Task: estimate the DFT (r2SCAN) result for NaLaScNbO6 in C2/m.
Answer: nearest-neighbour Nb–O distance 1.88 Å, nearest-neighbour Sc–O distance 2.08 Å, nearest-neighbour La–O distance 2.47 Å and nearest-neighbour Na–O distance 2.53 Å

Q: What does DFT (r2SCAN) give for trigonal Ac1 Ge2 Li1 Pd2 in #164?
A: The nearest-neighbour Pd–Ge distance is 2.50 Å, the nearest-neighbour Li–Pd distance is 2.69 Å and the nearest-neighbour Ac–Ge distance is 3.27 Å.